Calculated properties

orthorhombic inverse perovskite Ca3SiO (Pnma) by DFT-r2SCAN → phononic thermal conductivity κph parallel to the crystallographic a axis at 300 K from the BTE at the r2SCAN level 3.35 W/m-K, component of the lattice thermal conductivity tensor along b at 300 K (DFT-r2SCAN, BTE) 3.42 W/m-K, c-axis κ_lat at 300 K from first-principles Boltzmann transport (r²SCAN) 3.62 W/m-K, thermal-conductivity-weighted median phonon mean free path at 300 K from r2SCAN BTE calculations 4.8 nm, average LTC at 300 K excluding isotope scattering, from r2SCAN Boltzmann transport calculations 3.52 W/m-K, 4-phonon to total scattering rate ratio for heat-carrying modes (phonon BTE, r2SCAN, 300 K) 16.2 %
In2Ga5Sb3Te6 (F222) by DFT-HSE06 → computed minimum direct energy gap 0.88 eV, ρ_calc 5.42 g/cm3, ΔE vs. competing phases 42 meV per atom
BiBO3 (Cc) by DFT-HSE06 → computed minimum direct energy gap 4.83 eV, ρ_calc 6.84 g/cm3, ΔE vs. competing phases 8 meV per atom
GaAl3Sb4 (I-42m) by DFT-r2SCAN → high-frequency dielectric constant ε∞ (r2SCAN) 11.15
HfTaP2 (Imm2) by DFT-r2SCAN → formation energy from the elements -1.10 eV/atom
(NO)(PF6) (P1) by r²SCAN+rVV10 → bulk modulus B 25 GPa
TaVMn2 (Fm-3m) by DFT-r2SCAN → ρ_calc 10.98 g/cm3, ΔE vs. competing phases 91 meV per atom, cohesion energy 4.86 eV/atom, DOS(EF) 0.27 per eV per atom
cubic Y2O3 by DFT-r2SCAN → formation energy from the elements -3.88 eV/atom [experiment: formation enthalpy -1900 kJ/mol (298 K)]
TiV5B8 (P-4m2) by DFT-r2SCAN → average volume per atom 8.6 A^3/atom
KInThCl6 (P-62c) by r²SCAN+rVV10 → magnetic moment per atom 0.00 μB per atom
ZnMoSeO6 (P2_12_12) by r²SCAN+rVV10 → formation energy from the elements -1.57 eV/atom
Ag2CdGeS4 (I-42m), temperature: 300 by derived from AMSET without the carriers' screening of phonons (r²SCAN's bands fitted to HSE06's, with spin-orbit coupling), and from the phonons' Boltzmann equation (r²SCAN) → ZT_max (p-type, T = 900 K, κph scaled from 300 K) 1.93